Computed values

amorphous Ga-Zn oxide (Ga:Zn = 2:1), O atom (bonded to 2 Ga and 2 Zn at 1.88 to 2.13 Å) (the lower in coupling of 2 such), defect-free, quenched sample 3 by r²SCAN (remark: such values missed their lab check; a learned potential made the glass) → ¹⁷O NMR quadrupolar coupling parameter C_Q -2.60 MHz, η (EFG) 0.18
amorphous indium gallium zinc oxide with an atomic ratio of In:Ga:Zn = 2:3:1, O atom (bonded to 1 In, 2 Ga and 1 Zn; 3.61 Å from the defect) at interstitial H (charge -1; as a hydroxyl; nearest metals In at 2.3 Å, Ga at 2.5 Å, Ga at 2.6 Å, Ga at 2.7 Å and Zn at 3.0 Å) by LAK on r2SCAN geometries (remark: such values missed their lab check; a learned potential made the glass; metals trap two of the electrons, and in HSE06 such forms are almost never as stable as charge +1; includes a lasting rearrangement of the glass) → ¹⁷O NMR quadrupolar coupling parameter C_Q -2.40 MHz
amorphous indium gallium zinc oxide with an atomic ratio of In:Ga:Zn = 1:4:1, O atom (bonded to 1 In and 2 Ga; 2.63 Å from the defect) at an O vacancy holding one H (charge -1; as H on metal; the missing O was bonded to 1 In, 1 Ga and 1 Zn; nearest metals Ga at 1.5 Å, In at 1.8 Å, Zn at 2.3 Å, In at 3.4 Å and Ga at 3.6 Å) by HSE06 on r2SCAN geometries (remark: such values missed their lab check; a learned potential made the glass; metals trap two of the electrons, and in HSE06 such forms are almost never as stable as charge +1) → ¹⁷O NMR quadrupolar coupling parameter C_Q 4.88 MHz
amorphous gallium zinc oxide with an atomic Ga:Zn ratio of 5:1, O atom (bonded to 2 Ga and 1 Zn; to 3 Ga and 1 Zn without the defect; 3.19 Å from the defect) at an O vacancy holding one H (charge -1; as H on metal; the missing O was bonded to 3 Ga; nearest metals Ga at 1.9 Å, Ga at 2.0 Å, Ga at 2.5 Å, Ga at 2.9 Å and Zn at 3.0 Å) by HSE06 on r2SCAN geometries (remark: such values missed their lab check; a learned potential made the glass; metals trap two of the electrons; includes a lasting rearrangement of the glass) → ¹⁷O NMR quadrupolar coupling parameter C_Q 4.47 MHz
amorphous In-Ga-Zn oxide (In:Ga:Zn = 3:2:1), O atom (bonded to 2 In, 1 Ga and 1 Zn; 3.05 Å from the defect) at an O vacancy holding one H (charge +1; as H on metal; the missing O was bonded to 1 In and 2 Ga; nearest metals Ga at 1.7 Å, Ga at 2.1 Å, In at 2.5 Å, Ga at 3.0 Å and Zn at 3.6 Å) by HSE06 on r2SCAN geometries (remark: such values missed their lab check; a learned potential made the glass; the sign means little, as η is near 1) → ¹⁷O NMR quadrupolar coupling parameter C_Q 2.16 MHz
amorphous indium zinc oxide with an atomic In:Zn ratio of 2:1, O atom (bonded to 3 In and 1 Zn at 2.08 to 2.19 Å), defect-free, melt-quenched sample 5 by HSE06 on r2SCAN geometries (remark: such values missed their lab check; a learned potential made the glass) → ¹⁷O NMR quadrupolar coupling parameter C_Q -3.68 MHz
amorphous indium gallium oxide with an atomic In:Ga ratio of 3:1, O atom (bonded to 1 In and 3 Ga; 2.74 Å from the defect) at an O vacancy holding one H (charge -1; as H on metal; the missing O was bonded to 3 In and 1 Ga; nearest metals In at 1.9 Å, In at 2.0 Å, Ga at 2.1 Å, In at 2.7 Å and Ga at 3.7 Å) by HSE06 on r2SCAN geometries (remark: such values missed their lab check; a learned potential made the glass; it may ionize in a larger cell; metals trap two of the electrons, and in HSE06 such forms are almost never as stable as charge +1) → ¹⁷O NMR quadrupolar coupling parameter C_Q 2.35 MHz
amorphous indium gallium zinc oxide with an atomic ratio of In:Ga:Zn = 5:1:6, O atom (bonded to 2 In and 2 Zn; 3.46 Å from the defect) at an O vacancy holding one H (charge +1; as H on metal; the missing O was bonded to 1 In and 2 Zn; nearest metals Zn at 1.9 Å, Zn at 2.0 Å, In at 2.3 Å, Zn at 2.8 Å and Zn at 3.1 Å) by HSE06 on r2SCAN geometries (remark: such values missed their lab check; a learned potential made the glass; includes a lasting rearrangement of the glass) → ¹⁷O NMR quadrupolar coupling parameter C_Q -3.96 MHz